DFT (r2SCAN) run on TlLu2AsSe2 (P-3m1, no. 164) finished: formation energy per atom = -1.59 eV per atom